First-principles data

## the reaction Al(CH3)2Cl* → Al(CH3)2* + Cl* on Al-terminated RuAl(100) precovered with 6.5 CH3 per nm², 1.07 nm² cell
harmonic transition-state theory on rev-vdW-DF2 results
remark: this method missed its lab check on clean surfaces' barriers; an adsorbed state may be short-lived; the saddle has no imaginary mode on a rigid slab; the layer rearranges into a higher form than its reference, and a lower one may exist; may be too fast, as any rise to the separated fragments isn't counted
log10 k$_{fwd}$ (s⁻¹) at 200 °C: -2.1
log10 k$_{fwd}$ (s⁻¹) at 300 °C: -0.1
log10 k$_{fwd}$ (s⁻¹) at 400 °C: 1.3

## Mo(PF$_3$)$_6$(a) → Mo(PF$_3$)$_5$(a) + PF$_3$(a) on oxygen-precovered molybdenum (110) at 6.8 O nm⁻², 1.75 nm² surface supercell
harmonic transition-state theory on RPBE//rev-vdW-DF2 results
remark: the reactant is unbound in this method, so this means little
log10 k$_{fwd}$ (s⁻¹) at 200 °C: -2.5
log10 k$_{fwd}$ (s⁻¹) at 300 °C: 0.1
log10 k$_{fwd}$ (s⁻¹) at 400 °C: 2.0

## adsorbed AlI$_4$ → adsorbed AlI$_3$ + adsorbed I on θ-CuAl$_2$(101) with Al/Cu termination
harmonic transition-state theory on r2SCAN+rVV10//rev-vdW-DF2 results
remark: the same calculation in rev-vdW-DF2 missed its lab check on barriers
log10 k$_{fwd}$ (s⁻¹) at 200 °C: 11.0
log10 k$_{fwd}$ (s⁻¹) at 300 °C: 11.3
log10 k$_{fwd}$ (s⁻¹) at 400 °C: 11.5
log10 of the reverse rate coefficient in s⁻¹ per surface site at 300 °C, for unit coverages of the reacting species: 0.3

## the reaction CH2OH* → CHOH* + H* on Al-terminated D023-ZrAl3(110)
harmonic transition-state theory on optB88-vdW//rev-vdW-DF2 results
remark: the same calculation in rev-vdW-DF2 missed its lab check on barriers
log10 k$_{fwd}$ (s⁻¹) at 200 °C: -1.5
log10 k$_{fwd}$ (s⁻¹) at 300 °C: 0.9
log10 k$_{fwd}$ (s⁻¹) at 400 °C: 2.7
log10 of the reverse rate coefficient in s⁻¹ per surface site at 300 °C, for unit coverages of the reacting species: 5.9

## reaction RuCl₂(CO)₃* + O* → RuCl₂(CO)₂* + CO₂* on Ru(0001) precovered with 10.1 O per nm², A = 1.59 nm²
harmonic transition-state theory on r2SCAN+rVV10//rev-vdW-DF2 results
remark: the same calculation in rev-vdW-DF2 missed its lab check on clean surfaces' barriers; the barrier may be too high, as the path starts above the reactants' lowest state; the barrier may be too low, as DFT didn't follow the whole path; a lower path may have been missed; DFT didn't follow the whole path; may be too fast, as any rise to the separated fragments isn't counted
log10 of the forward rate coefficient in s⁻¹ per surface site at 200 °C, for unit coverages of the reactants: -9.3
log10 of the forward rate coefficient in s⁻¹ per surface site at 300 °C, for unit coverages of the reactants: -5.4
log10 of the forward rate coefficient in s⁻¹ per surface site at 400 °C, for unit coverages of the reactants: -2.6

## cyclo[CH(SiCl)CHCHCHCH]* dissociation to cyclo[CH(Si)CHCHCHCH]* + Cl* over the Sc/Si-terminated (010) surface of ScSi (indexed with c < a < b)
harmonic transition-state theory on r2SCAN+rVV10//rev-vdW-DF2 results
remark: the same calculation in rev-vdW-DF2 missed its lab check on barriers
log10 k$_{fwd}$ (s⁻¹) at 200 °C: 12.1
log10 k$_{fwd}$ (s⁻¹) at 300 °C: 12.2
log10 k$_{fwd}$ (s⁻¹) at 400 °C: 12.2
log10 of the reverse rate coefficient in s⁻¹ per surface site at 300 °C, for unit coverages of the reacting species: -5.1

## dissociation of SiH$_4$* into SiH$_3$* and H* on the Si-terminated C54 TiSi$_2$(111) surface precovered with 10.3 Cl atoms/nm², 1.36 nm² surface supercell
harmonic transition-state theory on r2SCAN+rVV10//rev-vdW-DF2 results
remark: the same calculation in rev-vdW-DF2 missed its lab check on clean surfaces' barriers; the surface itself rearranges; the layer rearranges into a lower form than its reference; the layer has a lower arrangement that the search missed; counts from the reactant's rearranged layer; the top may be too high, as its layer is in a higher form than the reactant's; may include a further rebuilding of the surface
log10 k$_{fwd}$ (s⁻¹) at 200 °C: 1.0

## dissociation of adsorbed HI into adsorbed H and I on Ir(111) with 7.8 preadsorbed Cl atoms per nm², 1.03 nm² surface supercell
harmonic transition-state theory on RPBE//rev-vdW-DF2 results
remark: the layer rearranges into a higher form than its reference, and a lower one may exist; the search may have missed a lower arrangement of the layer; the reactant is unbound in this method, so this means little
log10 k$_{fwd}$ (s⁻¹) at 200 °C: 10.6
log10 k$_{fwd}$ (s⁻¹) at 300 °C: 11.0
log10 k$_{fwd}$ (s⁻¹) at 400 °C: 11.3

## H loss from cyclic C(CH$_2$CH$_3$)CH$_2$CH$_2$CH$_2$CH* to cyclic C(CH$_2$CH$_3$)CH$_2$CH$_2$CHCH* and adsorbed H on Al-terminated Ni$_2$Al$_3$(10$\bar{1}$1)
harmonic transition-state theory on r2SCAN+rVV10//rev-vdW-DF2 results
remark: the same calculation in rev-vdW-DF2 missed its lab check on barriers
log10 k$_{fwd}$ (s⁻¹) at 200 °C: 3.6
log10 k$_{fwd}$ (s⁻¹) at 300 °C: 5.3
log10 k$_{fwd}$ (s⁻¹) at 400 °C: 6.5
log10 of the reverse rate coefficient in s⁻¹ per surface site at 300 °C, for unit coverages of the reacting species: 3.8
log₁₀ of the surface reaction probability per collision from the gas phase at 300 °C: 0.0

## the reaction Si2H6* + Cl* → SiH3SiH2* + HCl* on Si-terminated tetragonal MoSi2(112) precovered with 8.1 Cl per nm², 1.24 nm² cell
harmonic transition-state theory on rev-vdW-DF2 results
remark: this method missed its lab check on clean surfaces' barriers; the surface itself rearranges; the layer has a lower arrangement that the search missed; the barrier may be too high, as the path starts above the reactants' lowest state; the layer rearranges into a higher form than its reference, and a lower one may exist; may include a further rebuilding of the surface
log10 of the forward rate coefficient in s⁻¹ per surface site at 200 °C, for unit coverages of the reactants: -7.0
log10 of the forward rate coefficient in s⁻¹ per surface site at 300 °C, for unit coverages of the reactants: -3.6
log10 of the forward rate coefficient in s⁻¹ per surface site at 400 °C, for unit coverages of the reactants: -1.3

## surface reaction SiH$_3$CH$_3$* → SiH$_2$CH$_3$* + H* on silicon-terminated CoSi$_2$(111) precovered with 3.4 acac/nm², 1.49 nm² cell, acac: acetylacetonate
harmonic transition-state theory on r2SCAN+rVV10//rev-vdW-DF2 results
remark: the same calculation in rev-vdW-DF2 missed its lab check on clean surfaces' barriers; the surface itself rearranges; the layer has a lower arrangement that the search missed
log10 k$_{fwd}$ (s⁻¹) at 200 °C: -3.4
log10 k$_{fwd}$ (s⁻¹) at 300 °C: -1.0
log10 k$_{fwd}$ (s⁻¹) at 400 °C: 0.8

## surface reaction CH$_3$CCH$_2$_ads → CH$_2$CCH$_2$_ads + H_ads on HfN(100), Hf/N termination
harmonic transition-state theory on optB88-vdW//rev-vdW-DF2 results
remark: the same calculation in rev-vdW-DF2 missed its lab check on barriers
log10 k$_{fwd}$ (s⁻¹) at 200 °C: 4.4
log10 k$_{fwd}$ (s⁻¹) at 300 °C: 5.7
log10 k$_{fwd}$ (s⁻¹) at 400 °C: 6.7
log10 of the reverse rate coefficient in s⁻¹ per surface site at 300 °C, for unit coverages of the reacting species: 3.2

## the reaction RhCl3* → RhCl2* + Cl* on Rh(111) precovered with 5.0 C2H5 per nm², 1.01 nm² cell
harmonic transition-state theory on RPBE//rev-vdW-DF2 results
remark: an adsorbed state may be short-lived; it may split as it lands; no saddle, and the path may rise further; may be too fast, as any rise to the separated fragments isn't counted
log10 k$_{fwd}$ (s⁻¹) at 200 °C: 9.4
log10 k$_{fwd}$ (s⁻¹) at 300 °C: 9.9
log10 k$_{fwd}$ (s⁻¹) at 400 °C: 10.3

## reaction Al(iPr-amd)Cl2* → Al(iPr-amd)Cl* + Cl* on Al-terminated NiAl(100), iPr-amd: N,N'-diisopropylacetamidinate
harmonic transition-state theory on optB88-vdW//rev-vdW-DF2 results
remark: the same calculation in rev-vdW-DF2 missed its lab check on barriers
log10 k$_{fwd}$ (s⁻¹) at 200 °C: 9.3
log10 k$_{fwd}$ (s⁻¹) at 300 °C: 10.0
log10 k$_{fwd}$ (s⁻¹) at 400 °C: 10.5
log10 of the reverse rate coefficient in s⁻¹ per surface site at 300 °C, for unit coverages of the reacting species: 5.9
log₁₀ of the surface reaction probability per collision from the gas phase at 300 °C: 0.0

## reaction Ni(Me-amd)2* → Ni(CH3NC(CH3)NCH2)(Me-amd)* + H* on Ni/Si-terminated NiSi(111) precovered with 2.6 N(CH3)2 per nm², 1.54 nm² cell, Me-amd: N,N'-dimethylacetamidinate
harmonic transition-state theory on r2SCAN+rVV10//rev-vdW-DF2 results
remark: the same calculation in rev-vdW-DF2 missed its lab check on clean surfaces' barriers; the surface itself rearranges; a bond is so stretched that an adsorbate may be little more than its pieces; the layer rearranges into a higher form than its reference, and a lower one may exist; only an estimate, as no saddle converged; may be too fast, as any rise to the separated fragments isn't counted
log10 k$_{fwd}$ (s⁻¹) at 200 °C: 0.4
log10 k$_{fwd}$ (s⁻¹) at 300 °C: 2.7
log10 k$_{fwd}$ (s⁻¹) at 400 °C: 4.2

## Zn(C$_2$H$_5$)$_2$F* + WOF$_3$* → WO(C$_2$H$_5$)F$_3$* + Zn(C$_2$H$_5$)F* on W(110)
harmonic transition-state theory on RPBE//rev-vdW-DF2 results
remark: an adsorbate has partly split; the path's real top is probably higher; only an estimate, as no saddle converged
log10 of the forward rate coefficient in s⁻¹ per surface site at 200 °C, for unit coverages of the reactants: 0.9
log10 of the forward rate coefficient in s⁻¹ per surface site at 300 °C, for unit coverages of the reactants: 2.9
log10 of the forward rate coefficient in s⁻¹ per surface site at 400 °C, for unit coverages of the reactants: 4.3
log10 of the reverse rate coefficient in s⁻¹ per surface site at 300 °C, for unit coverages of the reacting species: 4.9

## Cl loss from SiH$_2$Cl$_2$* to give SiH$_2$Cl* and Cl* on the Si-terminated (112) facet of tetragonal-phase WSi$_2$ already carrying 6.4 Br adatoms per nm², 1.24 nm² surface supercell
harmonic transition-state theory on rev-vdW-DF2 results
remark: this method missed its lab check on clean surfaces' barriers; the surface itself rearranges; an adsorbed state may be short-lived; the layer has a lower arrangement that the search missed
log10 k$_{fwd}$ (s⁻¹) at 200 °C: -8.3
log10 k$_{fwd}$ (s⁻¹) at 300 °C: -4.9
log10 k$_{fwd}$ (s⁻¹) at 400 °C: -2.5

## the reaction TaH2Cp2* → TaHCp2* + H* on N-terminated ε-TaN(10-11)
harmonic transition-state theory on r2SCAN+rVV10//rev-vdW-DF2 results
remark: the same calculation in rev-vdW-DF2 missed its lab check on barriers; an adsorbate's ring lies on the surface, and has nearly left its metal
log10 k$_{fwd}$ (s⁻¹) at 200 °C: 11.3
log10 k$_{fwd}$ (s⁻¹) at 300 °C: 11.6
log10 k$_{fwd}$ (s⁻¹) at 400 °C: 11.9
log10 of the reverse rate coefficient in s⁻¹ per surface site at 300 °C, for unit coverages of the reacting species: 5.3

## reaction Ti(CH3CH(CH3)O)4* → Ti(CH3CH(CH3)O)3(CH3C(CH3)O)* + H* on Si/Ti-terminated Ti5Si3(0001)
harmonic transition-state theory on r2SCAN+rVV10//rev-vdW-DF2 results
remark: the same calculation in rev-vdW-DF2 missed its lab check on barriers; run without spin, with rev-vdW-DF2's change with spin added; the program warned about an electronic state
log10 k$_{fwd}$ (s⁻¹) at 200 °C: 7.4
log10 k$_{fwd}$ (s⁻¹) at 300 °C: 8.3
log10 k$_{fwd}$ (s⁻¹) at 400 °C: 9.0
log10 of the reverse rate coefficient in s⁻¹ per surface site at 300 °C, for unit coverages of the reacting species: 3.7
log₁₀ of the surface reaction probability per collision from the gas phase at 300 °C: 0.0

## splitting of chemisorbed MoF$_2$ into adsorbed MoF and a fluorine adatom on Si-terminated Mo$_5$Si$_3$(110)
harmonic transition-state theory on RPBE//rev-vdW-DF2 results
remark: no saddle, as the path falls straight to the products
log10 k$_{fwd}$ (s⁻¹) at 200 °C: 12.4
log10 k$_{fwd}$ (s⁻¹) at 300 °C: 12.4
log10 k$_{fwd}$ (s⁻¹) at 400 °C: 12.5
log10 of the reverse rate coefficient in s⁻¹ per surface site at 300 °C, for unit coverages of the reacting species: 6.9

## decomposition of surface-bound SiH$_2$I$_2$ to surface-bound SiH$_2$I and I on Si-terminated Mo$_3$Si(110) bearing an I precoverage of 5.9 per nm², 1.35 nm² surface supercell
harmonic transition-state theory on optB88-vdW//rev-vdW-DF2 results
remark: the same calculation in rev-vdW-DF2 missed its lab check on clean surfaces' barriers; only an estimate, as no saddle converged
log10 k$_{fwd}$ (s⁻¹) at 200 °C: -6.7
log10 k$_{fwd}$ (s⁻¹) at 300 °C: -3.4
log10 k$_{fwd}$ (s⁻¹) at 400 °C: -1.1
log10 of the reverse rate coefficient in s⁻¹ per surface site at 300 °C, for unit coverages of the reacting species: 9.7

## CCHCHO(ads) → CHCHC(ads) + O(ads) on the Pt(111) surface
harmonic transition-state theory on rev-vdW-DF2 results
remark: this method missed its lab check on barriers
log10 k$_{fwd}$ (s⁻¹) at 200 °C: -8.0
log10 k$_{fwd}$ (s⁻¹) at 300 °C: -4.3
log10 k$_{fwd}$ (s⁻¹) at 400 °C: -1.8
log10 of the reverse rate coefficient in s⁻¹ per surface site at 300 °C, for unit coverages of the reacting species: 3.1

## reaction Pt(CH3)3(Cp)* → Pt(CH3)2(Cp)* + CH3* on Si-terminated PtSi(011) (axes b < a < c) precovered with 3.8 N(CH3)2 per nm², 1.58 nm² surface supercell
harmonic transition-state theory on optB88-vdW//rev-vdW-DF2 results
remark: the same calculation in rev-vdW-DF2 missed its lab check on clean surfaces' barriers; may be too fast, as any rise to the separated fragments isn't counted
log10 k$_{fwd}$ (s⁻¹) at 200 °C: 2.4
log10 k$_{fwd}$ (s⁻¹) at 300 °C: 4.1
log10 k$_{fwd}$ (s⁻¹) at 400 °C: 5.3
decadic logarithm of the reactive sticking coefficient at 300 °C in the absence of blocking by the layer: -8.2

## reaction HfCp2Cl2* + Si* → HfCp2Cl* + SiCl* on Si-terminated HfSi(210) (axes b < c < a)
harmonic transition-state theory on rev-vdW-DF2 results
remark: this method missed its lab check on barriers; only an estimate, as no saddle converged
log10 of the forward rate coefficient in s⁻¹ per surface site at 200 °C, for unit coverages of the reactants: 6.0
log10 of the forward rate coefficient in s⁻¹ per surface site at 300 °C, for unit coverages of the reactants: 7.1
log10 of the forward rate coefficient in s⁻¹ per surface site at 400 °C, for unit coverages of the reactants: 7.8
log10 of the reverse rate coefficient in s⁻¹ per surface site at 300 °C, for unit coverages of the reacting species: 11.0